Computed values

r2SCAN run on amorphous InGaZnO4 of low density (5.53 g/cm³), O atom (bonded to 3 In and 1 Ga; 3.31 Å from the defect) at an O vacancy holding one H (charge -1; as H on metal; the missing O was bonded to 3 In and 1 Ga; nearest metals Ga at 1.9 Å, In at 2.6 Å, In at 2.7 Å, In at 3.1 Å and Ga at 3.2 Å) (remark: such values missed their lab check; a learned potential made the glass; metals trap two of the electrons, and in HSE06 such forms are almost never as stable as charge +1; includes a lasting rearrangement of the glass) finished: ¹⁷O quadrupole coupling constant (C_Q) = -2.11 MHz, electric-field-gradient (EFG) asymmetry η = 0.68